Task: estimate the r2SCAN+rVV10 result for Hf0.5Zr0.5O2 + 6.25 at.% Ca + 6.25 at.% W (cation basis), orthorhombic Pbca, antipolar (fully relaxed, single Hf14Zr14Ca2W2O64 SQS).
Answer: ECN(W) 6.6, mean bond length of tungsten atoms 1.982 Å, ECN(O) 3.3 and mean bond length of oxygen atoms 2.124 Å